Task: estimate the r2SCAN+rVV10 result for ZnCdSb2 (#19).
Answer: bulk modulus 52 GPa